DFT results

With ωB97M-V//ωB97X-D3(BJ), we obtain for the gas-phase ligand-exchange reaction TaH(CH$_{3}$)$_{2}$Cl$_{2}$ + AlH$_{3}$ → TaH$_{2}$(CH$_{3}$)Cl$_{2}$ + AlH$_{2}$(CH$_{3}$) an Eckart tunneling correction factor for the highest transition state at 100 °C of 1, an Eckart tunneling correction factor for the highest transition state at 200 °C of 1, an Eckart tunneling correction factor for the highest transition state at 300 °C of 1 and an Eckart tunneling correction factor for the highest transition state at 400 °C of 1.

Calculations on the protonolysis channel of the gas-phase WCl$_{5}$ + CH$_{3}$C(O)OH reaction leading to W(CH$_{3}$C(O)O)Cl$_{4}$ + HCl with ωB97M-V//ωB97X-D3(BJ) yield an Eckart tunneling correction factor for the highest transition state at 100 °C of 1, an Eckart tunneling correction factor for the highest transition state at 200 °C of 1, an Eckart tunneling correction factor for the highest transition state at 300 °C of 1 and an Eckart tunneling correction factor for the highest transition state at 400 °C of 1.

With ωB97M-V//ωB97X-D3(BJ), we obtain for the gas-phase oxidative addition Ru(tmm)(CO)2 + H2S → RuH(tmm)(SH)(CO)2 (tmm: trimethylenemethane) an Eckart tunneling correction factor at 100 °C for the highest transition state on the triplet path of 1.3, an Eckart tunneling correction factor at 200 °C for the highest transition state on the triplet path of 1.2, an Eckart tunneling correction factor at 300 °C for the highest transition state on the triplet path of 1.1 and an Eckart tunneling correction factor at 400 °C for the highest transition state on the triplet path of 1.1.

With ωB97M-V//ωB97X-D3(BJ), we obtain for the gas-phase reaction MoCp2 + Si(OH)(CH3)(OSiH3)2 → MoH(OSi(CH3)(OSiH3)2)Cp2 (second reactant: a molecular model of a silanol beside a methyl; surface modeled: a low-k organosilicate) a κ$_{Eck}$ at 100 °C for the highest TS along the path on the singlet PES of 3, a κ$_{Eck}$ at 200 °C for the highest TS along the path on the singlet PES of 1.9, a κ$_{Eck}$ at 300 °C for the highest TS along the path on the singlet PES of 1.6 and a κ$_{Eck}$ at 400 °C for the highest TS along the path on the singlet PES of 1.4.

With ωB97M-V//ωB97X-D3(BJ), we obtain for the gas-phase ligand exchange TaI5 + GeH4 → TaHI4 + GeH3I an Eckart tunneling correction factor for the highest transition state at 100 °C of 1, an Eckart tunneling correction factor for the highest transition state at 200 °C of 1, an Eckart tunneling correction factor for the highest transition state at 300 °C of 1 and an Eckart tunneling correction factor for the highest transition state at 400 °C of 1.

With ωB97M-V//ωB97X-D3(BJ) (ωB97X-V for some structures), we obtain for the insertion channel of the gas-phase SiF2 + RuCl2(CO)3 reaction leading to Ru(SiClF2)Cl(CO)3 an Eckart tunneling correction factor for the highest transition state at 100 °C of 1, an Eckart tunneling correction factor for the highest transition state at 200 °C of 1, an Eckart tunneling correction factor for the highest transition state at 300 °C of 1 and an Eckart tunneling correction factor for the highest transition state at 400 °C of 1.

Calculations on the gas-phase protolysis Pt(CH3)Cp(OH)2 + H2O → PtCp(OH)3 + CH4 with ωB97M-V//ωB97X-D3(BJ) yield an Eckart tunneling correction factor for the highest transition state at 100 °C of 3.6, an Eckart tunneling correction factor for the highest transition state at 200 °C of 2.1, an Eckart tunneling correction factor for the highest transition state at 300 °C of 1.6 and an Eckart tunneling correction factor for the highest transition state at 400 °C of 1.4.

Calculations on the gas-phase ligand exchange Ru(Me-amd)2(CO)2 + SiH(CH3)3 → RuH(Me-amd)(CO)2 + Si(CH3)3(N(C(CH3)(NCH3))(CH3)) (Me-amd: N,N'-dimethylacetamidinate) with ωB97M-V//ωB97X-D3(BJ) yield an Eckart tunneling correction factor for the highest transition state at 100 °C of 1, an Eckart tunneling correction factor for the highest transition state at 200 °C of 1, an Eckart tunneling correction factor for the highest transition state at 300 °C of 1 and an Eckart tunneling correction factor for the highest transition state at 400 °C of 1.

With ωB97M-V//ωB97X-D3(BJ), we obtain for the addition WO$_{2}$Cl$_{2}$(g) + GeH$_{4}$(g) → W(GeH$_{3}$O)(OH)Cl$_{2}$(g) a κ$_{Eck}$ at 100 °C for the highest TS along the path on the singlet PES of 1.3, a κ$_{Eck}$ at 200 °C for the highest TS along the path on the singlet PES of 1.2, a κ$_{Eck}$ at 300 °C for the highest TS along the path on the singlet PES of 1.1 and a κ$_{Eck}$ at 400 °C for the highest TS along the path on the singlet PES of 1.1.

With ωB97M-V//ωB97X-D3(BJ), we obtain for the gas-phase protolysis Mo((CH3)3CN)2(N(CH3)2)2 + N2H4 → Mo((CH3)3CN)2(N(CH3)2)(NH2NH) + HN(CH3)2 an Eckart tunneling correction factor for the highest transition state at 100 °C of 3.1, an Eckart tunneling correction factor for the highest transition state at 200 °C of 2, an Eckart tunneling correction factor for the highest transition state at 300 °C of 1.6 and an Eckart tunneling correction factor for the highest transition state at 400 °C of 1.4.

Calculations on the gas-phase protolysis Rh(hfac)(CO)2 + CH3CH(CH3)OH → Rh(CH3CH(CH3)O)(CO)2 + Hhfac (Hhfac: hexafluoroacetylacetone (enol), hfac: hexafluoroacetylacetonate) with ωB97M-V//ωB97X-D3(BJ) yield an Eckart tunneling correction factor for the highest transition state at 100 °C of 1, an Eckart tunneling correction factor for the highest transition state at 200 °C of 1, an Eckart tunneling correction factor for the highest transition state at 300 °C of 1 and an Eckart tunneling correction factor for the highest transition state at 400 °C of 1.

Calculations on the gas-phase ligand-exchange reaction TaH$_{2}$Cl$_{3}$ + SiH$_{4}$ → TaH$_{3}$Cl$_{2}$ + SiH$_{3}$Cl with ωB97M-V//ωB97X-D3(BJ) yield an Eckart tunneling correction factor for the highest transition state at 100 °C of 1, an Eckart tunneling correction factor for the highest transition state at 200 °C of 1, an Eckart tunneling correction factor for the highest transition state at 300 °C of 1 and an Eckart tunneling correction factor for the highest transition state at 400 °C of 1.